{"formula": "Nb3Te4", "sg": "P63/m", "case": "neutral Nb vacancy, Nb-rich", "xc": "r2SCAN+rVV10", "formation enthalpy [eV]": 1.49}
{"formula": "hexagonal Mn3Ge", "sg": "P63/mmc", "case": "(0001) surface, ending in Mn3Ge over Mn3Ge", "xc": "r2SCAN", "displacement of surface manganese atoms away from the middle of the slab [Å]": 0.04, "displacement of surface germanium atoms away from the middle of the slab [Å]": 0.16}
{"formula": "alpha-quartz SiO2", "case": "arsenic-on-silicon substitution complexed with a nitrogen-on-oxygen substitution (As_{Si}–N_{O})", "xc": "HSE06", "remark": "the host may rearrange around As_Si–N_O(-2)", "total magnetic moment in charge state -2 [Bohr magnetons]": 0}
{"formula": "ε-Bi2O3", "sg": "Pccn", "case": "O vacancy, site 4c at 0.25 0.25 0.49", "xc": "r2SCAN with HSE06 band edges", "remark": "further charges may be stable", "(0/2+) thermodynamic transition level above the valence band edge [eV]": 2.49, "(0/2+) thermodynamic transition level below the conduction band edge [eV]": 0.78, "(2-/0) thermodynamic transition level above the valence band edge [eV]": 3.15, "(2-/0) thermodynamic transition level below the conduction band edge [eV]": 0.12}
{"formula": "tetragonal CdCuAgGeSe4", "sg": "I-4", "case": "nitrogen-on-selenium substitution (N_{Se}), at the chemical potential limit most favorable to the defect", "xc": "r2SCAN+rVV10 with HSE06 band edges", "E_f(q = 0, EF = E_VBM) [eV]": 3.11, "E_f(q = -1, EF = E_VBM) [eV]": 3.16}
{"formula": "monoclinic CoSrF5(110)", "sg": "C2/c", "case": "F-terminated, with F and Sr beneath, from the bulk band edges", "xc": "HSE06", "conduction band minimum below the vacuum level [eV]": 5.35}
{"formula": "Cu0.492Al0.508", "sg": "Fm-3m", "case": "random alloy", "xc": "r2SCAN", "formation energy [eV/atom]": -0.10}
{"formula": "tetragonal CaP2F12", "sg": "P-4m2", "xc": "HSE06", "computed Eg (monolayer) [eV]": 10.53}
{"formula": "yavapaiite-type BaHfP2O8", "case": "self-trapped hole", "xc": "r2SCAN", "energy gain upon self-trapping [eV]": 1.20, "trap level above the valence band edge [eV]": 2.85, "strain energy of the distorted lattice [eV]": 1.65, "barrier height for site-to-site hopping [eV]": 0.39}
{"formula": "BaLaBS4", "sg": "P21/m", "case": "(10-1) surface, ending in B over S, from the bulk band edges", "xc": "r2SCAN", "conduction band minimum below the vacuum level [eV]": 2.53}
{"formula": "Pd2ZrGa", "sg": "Fm-3m", "case": "(110) surface, ending in Pd2ZrGa over Pd2ZrGa", "xc": "r2SCAN", "displacement of surface palladium atoms away from the middle of the slab [Å]": -0.11, "displacement of surface zirconium atoms away from the middle of the slab [Å]": 0.08, "displacement of surface gallium atoms away from the middle of the slab [Å]": -0.09}
{"formula": "AgIn0.1Ga0.9Te2", "sg": "I-42d", "case": "random alloy", "xc": "r2SCAN+rVV10", "mean nearest-neighbour In–Te distance [Å]": 2.79, "mean nearest-neighbour Ga–Te distance [Å]": 2.63}
{"formula": "NiAs-type NiBi", "sg": "P63/mmc", "case": "(10-10) surface, ending in Bi over 2 Ni", "xc": "r2SCAN", "workfunction [eV]": 4.23}
{"formula": "tetragonal Sn2Ni2Sr(101)", "sg": "P4/nmm", "case": "NiSn-terminated, with NiSn and NiSn beneath", "xc": "r2SCAN", "workfunction [eV]": 4.59}
{"formula": "monoclinic Zn3TeSe2", "sg": "Cc", "case": "iron-on-zinc substitution (Fe_{Zn}), 4a (0.03, 0.41, 0.02)", "xc": "HSE06", "(0/+) thermodynamic transition level above the valence band edge [eV]": 0.11, "donor ionization energy (0/+) [eV]": 2.16}
{"formula": "monoclinic Zr2La2O7", "sg": "C2/m", "case": "chlorine-on-oxygen substitution (Cl_{O}), growth environment most conducive to this defect, lattice site 2c (0, 0, 0.5)", "xc": "r2SCAN with HSE06 band edges", "formation energy ΔEf with the Fermi level at the center of the bandgap [eV]": -0.11}
{"formula": "monoclinic Sn2Be2As3P", "sg": "C2", "case": "missing arsenic atom (v_{As}), 2a (0, 0.8, 0)", "xc": "r2SCAN with HSE06 band edges", "ZPL (e⁻ capture at q = +1) [eV]": 0.80, "Franck–Condon shift for electron capture at charge +1 [eV]": 0.20, "mean energy of the phonons coupled to electron capture by a center of charge +1 [meV]": 29, "Huang–Rhys factor S (lower bound, electron capture, q = +1)": 7.0, "classical energy barrier to non-radiative electron capture by the defect in charge state +1 [eV]": 0.44, "peak photon energy emitted if electron capture by the +1 charge state is radiative [eV]": 0.59}
{"formula": "NaCdVO4", "sg": "Cmcm", "case": "(100) surface, ending in O over NaCdVO2, from the bulk band edges", "xc": "r2SCAN", "conduction band minimum below the vacuum level [eV]": 3.27}
{"formula": "Mn3Pd7", "sg": "C2/m", "case": "(010) surface, ending in Mn3Pd7 over Mn3Pd7", "xc": "r2SCAN", "local moment on the manganese atoms nearest the surface [Bohr magnetons]": 4.30}
{"formula": "monoclinic GaIn3N4", "sg": "Cm", "case": "hydrogen in an interstitial position (H_{i})", "xc": "HSE06", "(0/+) thermodynamic transition level above the valence band edge [eV]": 1.02, "donor ionization energy (0/+) [eV]": 0.00}
{"formula": "monoclinic Au2PdF8(010)", "sg": "P21/c", "case": "F-terminated, with Au beneath, from the bulk band edges", "xc": "HSE06", "ionization energy [eV]": 10.18}
{"formula": "Gd0.25Y0.75AlO3", "sg": "Pnma", "case": "random alloy", "xc": "r2SCAN", "average magnitude of the local Gd spin moment (atomic spheres) [Bohr magnetons]": 6.86}
{"formula": "monoclinic MnAgTe4", "sg": "C2/m", "xc": "r2SCAN+rVV10", "electronic density of states N(EF) with SO coupling [per eV per atom]": 0.37}
{"formula": "orthorhombic InBaP(001)", "sg": "Pnma", "case": "In-terminated, with Ba beneath", "xc": "r2SCAN+rVV10", "tensile surface stress τ averaged over in-plane directions [N/m]": 1.4}
{"formula": "orthorhombic NiTh2B10(201)", "sg": "Pbam", "case": "terminated by 2 B, with B beneath", "xc": "r2SCAN", "γ_surf [J m⁻²]": 1.74}
{"formula": "antiperovskite SnYb3O(111)", "case": "terminated by half a layer of O, with Yb3Sn beneath", "xc": "r2SCAN", "tensile surface stress τ averaged over in-plane directions [N/m]": 0.3}
{"formula": "fluorite-type CoSi2", "case": "dilute Zr solute", "xc": "r2SCAN", "remark": "it replaces Si; with a chemical potential of -0.25 eV for the replaced atom", "solution energy relative to the elemental solute [eV]": 0.60}
{"formula": "YP5", "sg": "P21/m", "case": "S on P's site, site 4f at 0.29 0.53 0.4, in the growth that favours it most", "xc": "r2SCAN with HSE06 band edges", "remark": "further charges may be stable", "formation energy ΔEf with the Fermi level at the center of the bandgap [eV]": 1.13}
{"formula": "ZnBeSi2N4", "sg": "I-4", "case": "Li on Zn's site", "xc": "DD-RSH-CAM", "remark": "further charges may be stable", "acceptor ionization energy (-/0) [eV]": 1.40, "(-/0) thermodynamic transition level below the conduction band edge [eV]": 4.20}
{"formula": "Os2RbO6 β-pyrochlore", "xc": "r2SCAN", "formation energy [eV/atom]": -1.34}
{"formula": "rhombohedral AlCdSbS", "sg": "R3m", "xc": "r2SCAN+rVV10 with HSE06 band edges", "p-type doping limit above the VBM [eV]": 0.17, "n-type doping limit below the CBM [eV]": 0.06}
{"formula": "monoclinic CsC2O2(001)", "sg": "C2/m", "case": "Cs-terminated, with 2 O beneath, from the bulk band edges", "xc": "HSE06", "ionization energy [eV]": 4.67}